Within TM, monoclinic lead dioxide (PbO2) in C2/m is found to have an average DOS within approximately ±0.2 eV of the Fermi level of 0.154 states/eV per atom.

TaCo2In in P4/mmm was studied in v2-sregTM, where its average DOS within approximately ±0.2 eV of the Fermi level equals 0.322 states/eV per atom, its average Fermi velocity equals 3.978 10⁵ m/s, its spin polarization near the Fermi level equals 67.53 % and its maximum local spin moment equals 1.054 Bohr magnetons.